First-principles data

With r²SCAN, we obtain for InAl₂N₃ (Cmc2₁) (-1.5% strain applied along the [001] axis) an average electron effective mass of 0.26 mₑ. With r²SCAN, we obtain for ScCu₂GaO₄ (P-3m1) (at p = 12 GPa) an average electron effective mass of 0.51 mₑ. With GGA-PBEsol, we obtain for a 2D form of GeSb₂STe₃ (εyy = +3%, other strain components zero, y in-plane and ⊥ shortest lattice vector) an average electron effective mass of 0.14 mₑ. Experiment gives unstrained SiC (alpha, wurtzite, P63mc) an electron mass of 0.6 m_e (300 K). With GFN1-xTB (tight binding), we obtain for 21R-SiC (R3m) (-0.75% strain applied along the [0001] axis) an average electron effective mass of 0.57 mₑ. With GGA-PBEsol, we obtain for CaGa₂S₄ (Cccm) an average electron effective mass of 0.47 mₑ. Calculations on Si2GeO6 (C2) with GLLB-SC yield an average electron effective mass of 0.59 mₑ. Calculations on CdAgPO₄ (Cmcm) ((001)-plane biaxial strain: -1%) with GGA-PBEsol yield an average electron effective mass of 0.35 mₑ. Calculations on Cs2YAgF6 (Fm-3m) (+4.5% biaxial strain in the (110) plane) with r²SCAN yield an average electron effective mass of 0.56 mₑ. With PBE+D3(BJ), we obtain for WMoS₃Se (Cm) ((100)-plane biaxial strain: +1.5%) an average electron effective mass of 0.53 mₑ. Calculations on luzonite AlGa₃As₄ with r²SCAN yield an average electron effective mass of 0.08 mₑ. With r²SCAN+D3(BJ), we obtain for SrZrO₂Te (P4/mmm) an average electron effective mass of 0.39 mₑ. With LDA, we obtain for BiSbSTe₂ (R3m) ((0001)-plane biaxial strain: -2.4%) an average electron effective mass of 0.13 mₑ.